DFT results

| formula | case | theory | remark | energy change on adsorption of the intact reactant (negative if bound) [eV] | E(product) − E(separated reactants) [eV] | E(product) − E(separated reactants) at the best site found [eV] |
|---|---|---|---|---|---|---|
| trimethylsilylated amorphous SiO2 (2.1 OSi(CH3)3 nm⁻², 2.1 OH nm⁻²) | etch step (*O)3Si(OSi(CH3)3) + H2O(g) → (*O)2Si(OH)(OSi(CH3)3) + *OH (H2O breaking the Si-O back bond), four-coordinate Si site, Si-O = 1.59/1.61/1.65/1.65 Å in the initial state, 1.65 Å bond dissociates, 1.45 nm² periodic cell | rev-vdW-DF2//r²SCAN+rVV10 | not checked against measurements; one patch of a glass that a learned potential made; one site of one small amorphous model | -0.31 | -1.05 | -1.36 |